Simulation summary

| formula | space group | functional | remark | result |
|---|---|---|---|---|
| MoSeS | P-6m2, hexagonal | r2SCAN+rVV10 | - | energy above hull 13 meV/atom; cohesive energy 4.79 eV/atom; density 5.93 g/cm³ |
| stannite Cu2ZnSnS4 | - | r2SCAN + SOC | The undoped crystal's own electrons and holes change the coefficient by 10 μV/K or more up to 10¹⁹ per cm³ at 600 K and up to 10²⁰ at 900 K, and the second set's often at heavier doping and lower temperature too. Those values, of which some even have their sign reversed, hang on the gap, and on giving electrons and holes the same relaxation time. r2SCAN usually makes a gap too narrow. HSE06 gives these bands a gap of 1.16 eV | undoped Seebeck coefficient (300 K) -388 μV/K; undoped Seebeck coefficient (600 K) -176 μV/K; undoped Seebeck coefficient (900 K) -114 μV/K |